With r2SCAN+rVV10, we obtain for the band of the Si-O stretch of O bonded to Hf and Si (mixed with the Hf-O stretch of O bonded to Hf and Si; one mode per cell) at the reacting site after the step O-H* + HfBr4 → O-HfBr3* + HBr on low-cristobalite SiO₂(101) (single-silanol coverage: 4.9 nm⁻²) (computational cell 1.6 nm² in area) (remark: not checked against measurements; the product may have lower forms) an IR intensity per cell with the field normal to the surface of 400 km/mol.
Calculations on the band of the symmetric N-C stretch of CH3 bonded to N (mixed with the rock of CH3 bonded to N; 2 modes per cell) at the reacting site after the step N-H* + HfCp(NMe2)3 → N-Hf(C5H5)(NMe2)2* + HNMe2 on β-Si3N4(0001) with 6.0 NH2 and 6.0 NH per nm² (1.5 nm² cell) with rev-vdW-DF2 (remark: not checked against measurements; the product may have lower forms) yield an IR intensity per cell with the field normal to the surface of 11 km/mol.
With GGA-PBEsol, we obtain for the band of the Si-H stretch of SiH bonded to three Si (2 modes per cell) at the reacting site before the step Si-H* + HfI4 → Si-HfI3* + HI on hydrogen-terminated silicon (100)-(2×1) with one hydrogen atom at each end of every dimer (computational cell 1.2 nm² in area) (remark: not checked against measurements; rough, from few k-points) an infrared band strength per cell, summed over the two in-plane axes of 38 km/mol.
Calculations on the band of the skeletal bend at Sn bonded to two F and four O (mixed with the symmetric Sn-F stretch of F bonded to two Sn; 2 modes per cell) on fluorinated rutile SnO2(110), with 4.7 terminal F and 4.7 bridging F per nm² (computational cell 1.3 nm² in area) with r2SCAN+rVV10 (remark: not checked against measurements) yield an IR intensity per cell with the field normal to the surface of 66 km/mol.
With r2SCAN+rVV10, we obtain for the band of the torsion of OH bonded to Ge (the lower in wavenumber of 2 such; one mode per cell) at the reacting site after the step O-H* + Hf(NEtMe)4 → O-Hf(NEtMe)3* + HNEtMe on Ge(100)-(2×1) surface made up of H–Ge–Ge–OH dimers with all OH groups on one side of the row (computational cell 1.3 nm² in area) (remark: not checked against measurements; this method's intensities are noisy on Si and Ge, and weak ones by twofold or more; the product may have lower forms) an IR intensity per cell with the field normal to the surface of 2.0 km/mol.
Calculations on the band of the bend of NH bonded to three Al (the lower in wavenumber of 2 such; one mode per cell) at the reacting site before the step N-H* + Hf(NEtMe)4 → N-Hf(NEtMe)3* + HNEtMe on AlN(101̄0) with all Al on-top sites singly occupied by NH₂ and all N on-top sites by H (computational cell 0.9 nm² in area) with rev-vdW-DF2 (remark: not checked against measurements) yield an IR intensity per cell with the field normal to the surface of 0.3 km/mol.
With r2SCAN+rVV10, we obtain for the band of the O-H stretch of hydrogen-bonded OH bonded to two Hf (2 modes per cell) at the reacting site before the step O-H* + MoO2Cl2 → O-MoO2Cl* + HCl on hydroxylated monoclinic HfO2(-111), with 2.3 terminal OH and 2.3 bridging OH per nm² (1.3 nm² cell) (remark: not checked against measurements) an IR intensity per cell with the field normal to the surface of 75 km/mol.
With rev-vdW-DF2, we obtain for the band of the scissor of OH2 bonded to Zr (3 modes per cell) on OH-covered monoclinic ZrO₂(1̄11) (2.3 terminal OH nm⁻², 2.3 bridging OH nm⁻², 2.3 H₂O nm⁻²) (computational cell 1.3 nm² in area) (remark: not checked against measurements) an IR intensity per cell with the field normal to the surface of 12 km/mol.